At the HISS level, Ga_i point defect near the interface of a-HfO2 on a-InGaZn4O7 (0.1 Å inside a-HfO2 from interface 2, O coordination number 5 (q = +3) and 5 (q = +1)) (remark: one site in one model; one charge is only metastable; the same calculation in HSE06 missed its lab check) shows a transition level above valence band of amorphous InGaZn4O7 (+3/+2) of 4.69 eV and a transition level above valence band of amorphous InGaZn4O7 (+3/+1) of 3.69 eV.